[LDA] copper phosphide CuP₂ (P2₁/c, #14), (001) face, t_film = 13.7 Å: ionisation energy = 5.5 eV
[PBEsol] ordered Sc₀.₅Al₀.₅N (P3m1, #156), (112̄0) face, t_film = 6.7 Å: ionisation energy = 4.4 eV
[PBEsol] alpha-quartz SiO₂ (P3₂21, #154), (0001) face, t_film = 9.2 Å: ionisation energy = 8.4 eV [expt.: SiO2 (amorphous): ionisation energy = 9.4 eV]
[PBE+D3(BJ)] Sn₃S₅Se (R3, #146), 2D form, 1-layer (remark: doubtful): ionisation energy = 6.6 eV
[TPSS] rock-salt KF, (001) face, t_film = 13.5 Å: ionisation energy = 6.0 eV [expt.: KF (Fm-3m): ionisation energy = 10.44 eV (photoelectric threshold)]
[rSCAN] chalcopyrite SnZnAs₂, (110) face, t_film = 8.3 Å: ionisation energy = 5.1 eV
[revPBE+D3] ordered CdS₀.₆Se₀.₄ (R3m, #160), (112̄0) face, t_film = 8.5 Å: ionisation energy = 5.8 eV
[r²SCAN] ordered GaTe₀.₅Se₀.₅, 2D form (remark: doubtful): ionisation energy = 5.7 eV
[PBEsol] copper scandium selenide CuScSe₂ (I4̄2d, #122), (110) face, t_film = 6.0 Å: ionisation energy = 5.4 eV
[r²SCAN] ordered PbS₀.₅Te₀.₅ (R3̄m, #166), (112̄0) face, t_film = 4.4 Å: ionisation energy = 5.0 eV
[r²SCAN] tetradymite-type Bi₂SeTe₂, 2D form, 3-layer: ionisation energy = 5.3 eV
[HSE06@PBE] strontium calcium fluoride Sr₂CaF₆ (P3̄m1, #164), (112̄0) face, t_film = 5.9 Å: ionisation energy = 8.1 eV
[PBEsol] indium telluride In₂Te₅, 2D form: ionisation energy = 5.0 eV
[PBE+D3(BJ)] Si₂CGe (R3m, #160), (112̄0) face, t_film = 3.4 Å: ionisation energy = 4.9 eV
[LDA] Bi2Sb2S3Te3 (Cm), sheet, 1 layer: ionisation energy = 5.7 eV
[PBE+D3(BJ)] ordered HfSe₁.₅S₀.₅ (Cm, #8), 2D form, 3-layer: ionisation energy = 5.6 eV